DFT results

formula  symmetry  functional  CIELAB lightness L*  CIELAB a* (+ red, − green)  CIELAB yellow-blue coordinate b*  CIELAB chroma C*
Mg3Ni20P6 (magnesium nickel phosphide)  Fm-3m, #225  DFT-r2SCAN  75  6  -1  6
La2Pd3GaAs4 (lanthanum palladium gallium arsenide)  P-4m2, #115  DFT-r2SCAN  76  -2  2  3
intermetallic Y2PtAg  P2_1/m, #11  DFT-r2SCAN  75  1  6  6
Ti4Mo3Cu  Pmmm  DFT-r2SCAN  81  -1  3  3
V4GeC2  R-3m  DFT-r2SCAN  80  2  6  7
La3Ir7Zn2  R-3m  DFT-r2SCAN  83  0.00  4  4
Sr3Pt2Ga9  Immm  DFT-r2SCAN  80  2  2  3
intermetallic Mg3Pt2  P-3m1, #164  DFT-r2SCAN  81  0.00  -2  2
intermetallic TaIr  Pmma, #51  DFT-r2SCAN  77  0.00  0.00  1
intermetallic Cu2Zn7Ga2  C2/m, #12  DFT-r2SCAN  91  -1  -2  2
intermetallic LaZn2Al6  P4/mmm, #123  DFT-r2SCAN  90  -1  0.00  1
intermetallic CaAuGaAl  C2/m, #12  DFT-r2SCAN  79  2  -1  2
Ba2Pt3AuSi4  P-4m2  DFT-r2SCAN  81  -3  13  14
intermetallic BaAg4In6  P-6m2, #187  DFT-r2SCAN  89  -1  2  2
intermetallic Y2ScZn2  Immm, #71  DFT-r2SCAN  75  2  5  5
L21 Ag2InLa  -  DFT-r2SCAN  80  2  22  22